According to r²SCAN, monoclinic barium zincate (C2/c, No. 15) has an E$_{form}$ of -2.1 eV per atom.
At the r²SCAN+rVV10 level, In2Nb3Br9 (C2/m) shows an E$_{form}$ of -1.0 eV per atom.